Calculations on the zinc-zinc pair (Zn_Ga–Zn_Ga) in monoclinic InGaZnO4 (P2/m) (Ga and Zn ordered in rows, charge +1, spin 3/2, about Cs symmetry, nucleus: In with 6 O at 2.16 to 2.23 Å, 3.14 Å from the atom with the most spin) with DD-PBE0 on HSE06 geometries yield an e²Qq/h of ¹¹⁵In of 188 MHz and an atomic spin population (Voronoi partitioning) of -0.003 electrons.

With HSE06, we obtain for nitrogen on the oxygen site in bixbyite In2O3 (Ia-3) (charge 0, spin 1/2, about C1 symmetry, nucleus: In with 5 O at 2.17 to 2.21 Å and 1 N at 2.19 Å, 2.19 Å from the atom with the most spin) an e²Qq/h of ¹¹⁵In of 178 MHz, a η_EFG of 0.87, an atomic spin population (Voronoi partitioning) of -0.003 electrons, a s contribution to the site's PAW-sphere spin magnetisation of -0.006 electrons, a PAW-sphere p spin population of the atom of -0.004 electrons and a Nd↑ − Nd↓ in the atom's PAW sphere of 0.002 electrons.